Simulation summary

Q: What does PET-OMat-S+D3(BJ) (machine-learned potential) give for monoclinic Al3InN8SbY3 in Pm, #6 (remark: doubtful: the cell and its end members may not have kept one structure)?
A: The ΔE$_{mix}$ vs. Pm In$_2$Y$_3$Al$_3$N$_8$ and Pm Sb$_2$Y$_3$Al$_3$N$_8$ is -1.449 meV/atom.